Computed values

We ran PBEsol on the B_Si substitutional defect at the (101) twin boundary in C54-type TiSi2 (1 solute atom per 0.80 nm², axes chosen with a < b < c) (remark: not checked against measurements) and found that its E_seg,min (from a substitutional site in bulk TiSi2, negative if bound) is -0.72 eV.